Hf-substitutional Sb in freestanding ML 1T-HfS2 / HSE06 hybrid DFT (remark: such sites, shapes and spins missed their lab check) / net spin magnetic moment (q = +1) 0.0 μ_B / nearest-neighbor Sb–S distance in charge state +1 2.51 Å / Bader charge of the Sb atom in charge state +1 1.82 e / net spin magnetic moment (q = 0) 1 μ_B / nearest-neighbor Sb–S distance in charge state 0 2.58 Å / Bader charge of the Sb atom in charge state 0 1.60 e
Si vacancy close to the interface between pseudomorphic Si and the underlying Si0.75Ge0.25(001), d = 7.4 Å into Si from interface 1, 4 bonded Si neighbours / HSE06 hybrid DFT (remark: one site in one model) / total spin magnetisation in charge state +2 0.00 μ_B / d_min(Si–Si) across the vacancy, q = +2 3.95 Å
O interstitial near the amorphous Al2O3/amorphous InGaZn4O7 interface, on the a-Al2O3 side, 4.4 Å from interface 1, bonds to Al: 3 at charge +2, 4 at charge -2 / HSE06 hybrid DFT (remark: one site in one model; the defect moves or rebonds away from this site) / total spin magnetisation in charge state 0 0.00 μ_B / d_min of the O atom (bond to Al, q = 0) 1.759 Å / IAO charge of the O atom, charge state 0 -0.89 e
Sn replacing In near the interface of an amorphous HfO2 layer on amorphous In3GaZn2O8, at a depth of 1.8 Å in amorphous In3GaZn2O8 from interface 2, 6-fold coordinated by O / HSE06 hybrid DFT (remark: one site in one model) / total spin magnetisation in charge state +1 0.00 μ_B / d_min of the Sn atom (bond to O, q = +1) 2.103 Å / IAO charge of the Sn atom, charge state +1 1.71 e